First-principles data

When In2GaP2As (space group P-3m1, no. 164) is calculated with DFT-PBEsol, the bulk modulus is 83 GPa.